{"formula": "rupture of the Si–N linkage upon HF2⁻ attack on Si(NH2)F2–NHSiH3 (a molecular model of silicon nitride) in aqueous media", "case": "with 3 extra explicit water molecules and 1 M etchant, via an associative route", "xc": "ωB97M-V/SMD//B3LYP-D4", "remark": "this method missed its lab check", "relative Gibbs energy of the pre-reactive complex (25 °C, separated reactants as zero) [kJ mol⁻¹]": 25.9, "G(TS1) − G(separated reactants) for Si–F bond formation with H transfer at 25 °C [kJ mol⁻¹]": 30.5, "ΔG of the first intermediate (adduct) vs. separated reactants at 25 °C [kJ mol⁻¹]": -5.4, "ΔG(TS2, 2 H transfers) vs. separated reactants at 25 °C [kJ mol⁻¹]": 27.5, "ΔG(IM2) relative to isolated reactants (adduct, T = 25 °C) [kJ mol⁻¹]": -8.1, "Gibbs free energy change from the separated reactants to the product complex at 25 °C [kJ mol⁻¹]": -95.0}
{"formula": "free-standing (001) slab of polar orthorhombic (Pca21) ZrO2 with 6 cation layers", "case": "1×2 slab, polar c axis, OH⁻ and H⁺ adsorbed on the positive and negative faces respectively, 3 of each per 53 Å² cell", "xc": "r2SCAN+rVV10", "remark": "not checked against measurements", "total energy of the corresponding bulk phase relative to the bulk m-phase (P21/c) [meV per cation]": 34.8}
{"formula": "NiScP", "sg": "Pnma", "case": "DFT-r2SCAN optimised structure, b_0 < a_0 < c_0", "xc": "r²SCAN", "remark": "its Fermi surface is small, so slight doping could change this greatly", "G/A (ballistic) across (111) [×10¹⁵ S/m²]": 0.0321}
{"formula": "low-density a-InGaZnO4 model with ρ = 4.75 g·cm⁻³", "case": "O atom (bonded to 2 Ga and 1 Zn; 2.67 Å from the defect) at interstitial H (charge +1; as a hydroxyl; nearest metals In at 2.6 Å, In at 2.6 Å, Ga at 2.8 Å, Zn at 3.4 Å and In at 3.5 Å)", "xc": "LAK on r2SCAN geometries", "remark": "such values missed their lab check; a learned potential made the glass", "C_Q(¹⁷O) [MHz]": 4.83}
{"formula": "diamond-cubic Ge", "sg": "Fd-3m", "case": "substitutional sulfur (S_Ge), 1 × 10²⁰ cm⁻³ defects in the +1 charge state, 1 unpaired electron each, excluding scattering by free carriers", "xc": "HSE06 (partly with r2SCAN force constants) + T-matrix and Boltzmann transport", "remark": "the same calculation in r2SCAN missed its lab check on dopants that give free carriers; leaves out scattering by the defect's spin or reorientation; from a small supercell, whose images affect the defect strongly", "⟨τ_ph-def⁻¹⟩ at 0.5 THz (IFC perturbation only) [ns⁻¹]": 0.24, "⟨τ_ph-def⁻¹⟩ at 1 THz (IFC perturbation only) [ns⁻¹]": 5.4, "⟨τ_ph-def⁻¹⟩ at 1.5 THz (IFC perturbation only) [ns⁻¹]": 59, "⟨τ_ph-def⁻¹⟩ at 2 THz (IFC perturbation only) [ns⁻¹]": 89, "⟨τ_ph-def⁻¹⟩ at 3 THz (IFC perturbation only) [ns⁻¹]": 41, "⟨τ_ph-def⁻¹⟩ at 4 THz (IFC perturbation only) [ns⁻¹]": 130}
{"formula": "gas-phase reaction Te(SH)2 → Te(SH) + SH", "xc": "a collision-limit estimate on ωB97M-V//PBE0-D3(BJ)", "remark": "not checked against measurements", "upper bound on log10(k∞/s⁻¹) at 200 °C": -6.1, "upper bound on log10(k∞/s⁻¹) at 300 °C": -2.1, "upper bound on log10(k∞/s⁻¹) at 400 °C": 0.8}
{"formula": "α-AlF3", "sg": "R-3c", "case": "interstitial Ru", "xc": "r²SCAN", "remark": "the spin is unsure; a lower state may be missing", "number of unpaired electrons (q = +2)": 0.0, "number of unpaired electrons (q = +1)": 3, "number of unpaired electrons (q = 0)": 0.0, "number of unpaired electrons (q = -1)": 1, "number of unpaired electrons (q = -2)": 0.0, "m_loc(Ru), q = +1, PAW-sphere projection [Bohr magnetons]": 2.75}
{"formula": "CH3CCH adsorbed on the Ru(10-11) surface", "xc": "rev-vdW-DF2", "minimum bond length from adsorbed-species carbon to surface ruthenium [Å]": 2.06, "intra-adsorbate C–H bond length [Å]": 1.10, "largest C-C bond length inside the adsorbate [Å]": 1.50}
{"formula": "the reaction Al(N(CH3)2)2* + TaI5* → Al(N(CH3)2)2I* + TaI4* on Al-terminated Al3Ta(110)", "xc": "rev-vdW-DF2", "Ta-I bond length in the transition state (breaking bond) [Å]": 3.78, "Al–I distance in the transition state, forming bond [Å]": 3.65, "ν_imag of the transition state (magnitude, slab frozen) [1/cm]": 29, "ΔE_ZPE‡ for the forward reaction [eV]": 0.01}
{"formula": "dissociative electron capture by gaseous SnH(OH)3 to form the SnH(OH)2⁻ anion and neutral OH", "xc": "ωB97M-V//ωB97X-D3(BJ)", "remark": "not checked against measurements", "thermochemical threshold E_th(0 K) [eV]": 1.51}
{"formula": "OH-terminated α-cristobalite SiO2(101) with 4.9 single Si-OH groups per nm²", "case": "band of the bend of OH bonded to Si (the 2nd highest in wavenumber of 3 such; one mode per cell) at the reacting site after the step Mo(CO)6 → Mo(CO)5* + CO, 1.6 nm² supercell", "xc": "r2SCAN+rVV10", "remark": "such values missed their lab check in r2SCAN+rVV10; the product may have lower forms", "harmonic frequency [1/cm]": 877, "harmonic frequency with H replaced by D [1/cm]": 647}
{"formula": "amorphous Ga-Zn-O with Ga:Zn = 5:1", "case": "Ga atom (bonded to 4 O; 3.52 Å from the defect) at interstitial H (charge +1; as a hydroxyl; nearest metals Ga at 2.3 Å, Ga at 2.4 Å, Zn at 2.4 Å, Ga at 2.7 Å and Ga at 2.8 Å)", "xc": "LAK on r2SCAN geometries", "remark": "such values missed their lab check; a learned potential made the glass", "gallium-71 quadrupolar coupling C_Q [MHz]": 14.8}
{"formula": "*MoOCl2 → *MoOCl + *Cl over Mo(110)", "xc": "RPBE//rev-vdW-DF2", "E_TS − E_IS, with the adsorbed reactant as initial state [eV]": 0.00}
{"formula": "SiMe2(NMe2)2 adsorbed on fluorinated monoclinic HfO2(-111), with 18.3 F per nm²", "case": "coverage 0.76 per nm², intact", "xc": "RPBE-D3//r2SCAN+rVV10", "remark": "not checked against measurements; the surface is metastable, as it has a lower form; a bond of the surface opens", "E_ad (negative values indicate attraction to the surface) [eV]": -2.27}
{"formula": "gas-phase dissociation SnCl2(OMe) → SnCl(OMe) + Cl", "xc": "PBE0-D3(BJ)//ωB97X-D3(BJ)", "remark": "not checked against measurements", "BDE at 0 K [eV]": 1.87}
{"formula": "SiH3SiH* → SiH3* + SiH* on Si-terminated C54-TiSi2(111)", "xc": "optB88-vdW//rev-vdW-DF2", "remark": "not checked against measurements", "reaction energy with each species adsorbed separately [eV]": 0.06}
{"formula": "amorphous In-Ga-Zn-O (In:Ga:Zn = 2:1:1)", "case": "In atom (bonded to 5 O; 3.49 Å from the defect) at an O vacancy (charge +2; the missing O was bonded to 4 In; nearest metals In at 2.1 Å, In at 2.2 Å, In at 2.6 Å, In at 2.9 Å and In at 3.5 Å)", "xc": "r²SCAN", "remark": "such values missed their lab check, which had only other elements; a learned potential made the glass", "¹¹⁵In NQCC (C_Q) [MHz]": 219, "quadrupole asymmetry parameter η": 0.78}
{"formula": "amorphous In-Ga-Zn-O (In:Ga:Zn = 5:1:6)", "case": "O atom (bonded to 4 In; 3.74 Å from the defect) at interstitial H (charge +1; as a hydroxyl; nearest metals In at 2.6 Å, In at 2.6 Å, In at 2.7 Å, In at 2.8 Å and Zn at 3.5 Å)", "xc": "r²SCAN", "remark": "not checked against measurements; a learned potential made the glass; includes a lasting rearrangement of the glass; without the cell's charged background, about 0.2 eV higher per unit of positive charge; with the core hole its sign may differ", "O 1s BE shift (initial state only) vs. mean O BE of the defect-free film [eV]": 0.59, "O 1s binding energy shift without final-state effects, relative to the same atom in the absence of the defect [eV]": -0.06}
{"formula": "aqueous Si(OH)3-SiH3 + H2O reaction assisted by H3PO4 (Si–Si cleavage in a cluster model of silicon)", "case": "with 3 extra explicit water molecules and 1 M etchant, via an associative route", "xc": "ωB97M-V/SMD//B3LYP-D4", "remark": "this method missed its lab check; in ωB97M-V/SMD it lies below a neighboring minimum, so is no barrier from that side", "free energy of the Si–O bond-forming transition state TS1 relative to the isolated reactants at 25 °C [kJ mol⁻¹]": 70.4}
{"formula": "intermediate formed when HfF4 undergoes gas-phase ligand exchange with Al(CH3)2Cl to yield HfClF3 and Al(CH3)2F", "case": "total spin 0, having both the existing and the new bonds", "xc": "ωB97X-D3(BJ)", "ΔS(298 K, 1 bar) relative to separated reactants [J/(mol K)]": -174.9, "Hf–C bond length (additional bond between the reactants) [Å]": 2.71, "Mayer bond order for the additional inter-reactant Hf-C bond": 0.26, "Hirshfeld fragment charge (first reactant) [e]": -0.19}
{"formula": "W in place of one Pt atom 1.0 Å below the Si-terminated PtSi(011) surface", "case": "axes b < a < c", "xc": "RPBE on rescaled rev-vdW-DF2 geometries", "remark": "the same calculation in rev-vdW-DF2 missed its lab check on pure metals", "ΔE_sub (W from W(s), Pt to Pt(s)) [eV]": 2.12, "segregation energy ΔE_seg referenced to a like site 4.0 Å beneath the surface (negative values favour this site) [eV]": 0.62}
{"formula": "fluorinated rutile SnO2(110), with 9.3 F per nm²", "case": "reaction Sn* + 4 F* + Hhfac(g) → Sn vacancy + SnF3(hfac)(g) + HF(g) at a top Sn atom (originally bonded to 5 O and 1 F), 1.29 nm² cell", "xc": "rev-vdW-DF2//r2SCAN+rVV10", "remark": "r2SCAN+rVV10 missed its lab check on which materials etch; sensitive to the slab's thickness", "ΔE_rxn per atom removed (overall reaction) [eV]": 4.60}
{"formula": "inward diffusion of Cl at the Al-terminated RuAl(100) surface", "case": "1.4 Cl atoms/nm², from its most stable site up to 2.15 Å deep to that 2.15 to 4.3 Å deep", "xc": "RPBE on rescaled rev-vdW-DF2 geometries", "remark": "not checked against measurements; a host atom moved far off its site; the saddle leads to a state with a displaced host atom", "overall barrier height excluding zero-point energy [eV]": 1.26}
{"formula": "OsSc3C4", "sg": "Immm", "case": "crystal structure from r²SCAN, cell edges a, b, c in order of increasing length", "xc": "PBEsol + Boltzmann transport with a constant mean free path", "remark": "the same calculation in r2SCAN missed its lab check; the mean Hall coefficient's sign depends on the scattering that is assumed; so anisotropic that a polycrystal's value can lie far from the mean", "low-field ordinary Hall constant at 295 K for a field applied along the a direction (positive if hole-like) [×10⁻¹⁰ m³/C]": -0.192, "normal Hall coefficient at 295 K (low field along b, negative for n-type conduction) [×10⁻¹⁰ m³/C]": -1.84, "low-field ordinary Hall coeff. (295 K, B ∥ c, n-type negative) [×10⁻¹⁰ m³/C]": -1.33, "ordinary ⟨R_H⟩ (295 K, B → 0, orientation average) [×10⁻¹⁰ m³/C]": -1.12}